DFT results

- Li$_3$O$_3$Sc (space group #162): DFT (r2SCAN) volume 9.5 Å³ per atom
- Fe$_2$Mo$_6$O$_{24}$Rb$_2$Ti (space group #2): r²SCAN+U bulk modulus 29 GPa
- tricalcium aluminate (space group #148): DD-r²SCANH calculated band gap 6.66 eV
- LiMgPdAl (space group F-43m): DFT (r2SCAN) bulk modulus 86 GPa